Crystal & Space group & System & Functional & Remark & Result \\
\hline
an extra Cu atom in amorphous TeO2 & - & charge +1, mean over cells & r2SCAN meta-GGA & a learned potential made the glass & QTAIM charge of Cu at the transition state of migration 0.78 e; total magnetisation at the diffusion saddle point 0 Bohr magnetons; distance between Cu and the closest neighboring atom in the activated state of migration 1.98 Å; saddle-point strain energy of the amorphous network during migration 1.29 eV \\
GaAs & F-43m, No. 216 & Cu interstitial at the (111) intrinsic stacking fault, q = +1 & r2SCAN (VASP) & - & Q$_{Bader}$(Cu), lowest-energy fault site 0.2 e; distance from Cu to its nearest As neighbour at the most energetically favourable site in the fault 2.411 Å; Bader charge of Cu far from the fault 0.3 e; minimum Cu–As distance far from the fault plane 2.489 Å \\
NiSi & Pnma, No. 62 & Cu diffusion by exchange with a vacancy, Ni sublattice, paired with V_Ni, lattice parameters b < a < c & r2SCAN meta-GGA & - & Bader charge on Cu at the saddle point -0.57 e; m_Cu at the TS 0.0 Bohr magnetons; defect relaxation volume in the saddle-point configuration 6.1 Å³; minimum Cu-Si distance at the transition state 2.11 Å; minimum Cu-Ni distance at the transition state 2.25 Å \\
bare Cu(111) slab & - & surface Cu atom (bonded to 9 Cu, and to F of the adsorbate; level with the adsorbate-free surface's top heavy atom; one of 4 alike) beside reacted F2 (split into 2 × F (on Cu)), surface coverage 1.14 nm⁻² & r2SCAN on r2SCAN+rVV10 geometries & other products may be lower & ground-state q$_{Bader}$(Cu) 0.20 e; atoms-in-molecules (AIM) charge on Cu with the core vacancy present and its charge counted 0.69 e \\
Cu substituted at the Mo position in non-crystalline MoN & - & unweighted average over sites & r2SCAN meta-GGA & a learned potential made the glass & Bader charge on the Cu atom 0.52 e; volume of the Bader basin of Cu 10.9 Å³; Cu magmom 0.0 Bohr magnetons; d$_{min}$(Cu–X), X = any neighbouring atom 1.97 Å \\
VN & P-6m2, No. 187 & Cu diffusing interstitially & r2SCAN meta-GGA & - & Bader charge of Cu in the lowest-energy configuration 0.05 e; m_Cu, lowest-energy state 0.0 Bohr magnetons; defect relaxation volume in the ground state 15.4 Å³; nearest copper-nitrogen separation in the lowest-energy state 1.77 Å; nearest copper-vanadium separation in the lowest-energy state 2.21 Å \\
Cu atom dissolved interstitially in amorphous InGaZnO$_{4}$ & - & defect charge +2, ensemble average over cells & r2SCAN meta-GGA & a learned potential made the glass & Bader net charge q$_{B}$ of Cu at the initial site of the migration path 1.14 e; N↑ − N↓ in the initial state of migration 1 Bohr magnetons; nearest-neighbor distance of Cu in the initial state of migration 1.89 Å; strain energy of the glass in the initial state of migration 2.45 eV \\
ZrC & Fm-3m, No. 225 & Cu$_{\mathrm{Zr}}$ & r2SCAN meta-GGA & - & Bader charge on Cu 0.69 e; μ(Cu) 0.37 Bohr magnetons; V$_{rel}$ -3.4 Å³; shortest Cu-C interatomic distance 2.39 Å \\
an extra Cu atom in amorphous SiO2 of ordinary density, built by bond switching & - & charge 0, mean over cells' lowest sites & r2SCAN meta-GGA & the glass is a bond-switching model & Bader charge on the Cu atom 0.11 e; M$_{tot}$ 1 Bohr magnetons \\
ZnTe & F-43m, No. 216 & Cu_Zn at the (111) intrinsic stacking fault, q = -1 & r2SCAN meta-GGA & - & net atomic charge of Cu from Bader analysis, site nearest the fault plane 0.23 e; nearest-neighbour distance of Cu at the site closest to the fault plane 2.582 Å; Bader charge of Cu far from the fault 0.22 e; nearest-neighbor distance of Cu far from the fault 2.576 Å \\
Cu atom dissolved interstitially in amorphous Hf$_{2}$Si$_{2}$O$_{5}$N$_{2}$ & - & defect charge +1, ensemble average over cells & r2SCAN meta-GGA & a learned potential made the glass & QTAIM charge of Cu at the transition state of migration 0.66 e; total magnetisation at the diffusion saddle point 0 Bohr magnetons; distance between Cu and the closest neighboring atom in the activated state of migration 1.84 Å; saddle-point strain energy of the amorphous network during migration 0.89 eV \\
Cu atom dissolved interstitially in amorphous Y$_{2}$Si$_{2}$O$_{7}$ & - & defect charge 0, ensemble average over cells & r2SCAN meta-GGA & a learned potential made the glass & Bader net charge q$_{B}$ of Cu at the initial site of the migration path 0.12 e; N↑ − N↓ in the initial state of migration 1 Bohr magnetons; nearest-neighbor distance of Cu in the initial state of migration 1.98 Å; strain energy of the glass in the initial state of migration 0.83 eV \\
Cu substituted at the Ta position in non-crystalline Ta$_{75}$Si$_{25}$ & - & unweighted average over sites & r2SCAN meta-GGA & a learned potential made the glass & Bader charge on the Cu atom -0.60 e; volume of the Bader basin of Cu 13.9 Å³; Cu magmom 0.0 Bohr magnetons; d$_{min}$(Cu–X), X = any neighbouring atom 2.36 Å \\
one Cu adatom on free-standing monolayer 1H-MoS$_{2}$ with a 21.8° pentagon-heptagon tilt boundary containing Mo-Mo bonds & - & in its adsorbed configuration & r2SCAN+rVV10 & - & Bader charge on the Cu atom 0.26 e; μ_Cu (Hirshfeld) 0.05 Bohr magnetons; M$_{tot}$ 1 Bohr magnetons; nearest-neighbor Cu–S distance 2.17 Å; nearest-neighbor Cu–Mo distance 2.56 Å \\
MoC & P-6m2, No. 187 & Cu diffusion by exchange with a vacancy, on the C sublattice, in a pair with one C vacancy & r2SCAN meta-GGA & - & Bader charge of Cu in the lowest-energy configuration -0.45 e; m_Cu, lowest-energy state 0.0 Bohr magnetons; defect relaxation volume in the ground state 8.4 Å³; nearest copper-molybdenum separation in the lowest-energy state 2.31 Å; nearest copper-carbon separation in the lowest-energy state 2.81 Å \\
Cu atom dissolved interstitially in amorphous In$_{2}$O$_{3}$ & - & q = +2, average of the lowest-energy sites of the cells & r2SCAN meta-GGA & a learned potential made the glass & Bader charge on the Cu atom 1.10 e; M$_{tot}$ 1 Bohr magnetons \\